DFT results

- Sc₃PbS₄ (Pm3̄m): PBEsol (remark: doubtful: the cell and its end members may not have kept one structure) energy of mixing from ScS and PbS in the Fm-3m structure 214.5 meV/atom